{"formula": "H2 adsorbed on the Ru(0001) surface precovered with 2.0 × 10^14 CH2CHCHCH2/cm²", "case": "periodic surface cell of 1.02 square nanometres", "xc": "rev-vdW-DF2", "remark": "this method missed its lab check on clean surfaces; an adsorbed state may be short-lived", "chemisorption or physisorption energy (negative if bound) [eV]": -0.40}
{"formula": "clean (10-10) face of beta-Si3N4", "case": "etch step SF4(g) → F (on 1 Si) + SF3 (on 2 N), with the surface's N-Si and N-Si parted (SF4 breaking its S-F bond), lateral cell size: 1.32 nm²", "xc": "r²SCAN+rVV10", "calculated thin-slab bandgap (before the etch step, surface states included) [eV]": 1.86, "calculated bandgap of the thin slab with surface states in the adsorbed-product configuration [eV]": 2.13}
{"formula": "an isolated pair of neutral Mn and Cd atoms", "case": "lowest electronic state found, relative to the separate atoms", "xc": "scalar-relativistic MP2", "remark": "not checked against measurements", "two-body interaction energy at 0.7 Å separation [eV]": 582.8, "two-body interaction energy at 0.8 Å separation [eV]": 346.4, "two-body interaction energy at 0.9 Å separation [eV]": 216.8, "two-body interaction energy at 1 Å separation [eV]": 140.7, "two-body interaction energy at 1.1 Å separation [eV]": 94.08, "two-body interaction energy at 1.3 Å separation [eV]": 43.83}
{"formula": "Au3K2", "sg": "Immm", "case": "r²SCAN geometry, a < b < c setting", "xc": "PBEsol + Boltzmann transport with a constant mean free path", "remark": "the same calculation in r2SCAN missed its lab check; so anisotropic that a polycrystal's value can lie far from the mean", "apparent carrier concentration from the magnitude of the mean Hall coefficient at 295 K [×10²² cm⁻³]": 1.79, "μ_H/λ at 295 K (mean free path λ in nm) [cm2/V·s]": 1.32}